formula, space group, system, method, result
GaS2, P-1, "2D form, 3 layers", HSE06+D3, calculated smallest direct gap 2.200 eV; hole mass (harmonic mean over directions) 2.481 m_e
TlO3Cl(11-20), R3m, 8.9 Å film, HSEsol, calculated smallest direct gap 5.444 eV